Simulation summary

crystal & system & theory & remark & ΔE$_{rxn}$ for passivation against O$_2$ and H$_2$ molecules at a mid-gap E$_F$ of Si (negative exothermic) [eV] & passivation energy with H$_2$O, releasing 1/2 H$_2$ (negative if exothermic, Fermi level at Si midgap) [eV] \\
\hline
O dangling bond (backed by one Si) with added OH near the interface of SiO2 on Si(001) (model 2) & at a depth of 3.8 Å in amorphous SiO$_2$ from interface 2 & HISS & one site in one model; its depth differs with its charge; the site was built around H, so may be tight; a lower structure may be missing; not checked against measurements & -0.88 & 1.88 \\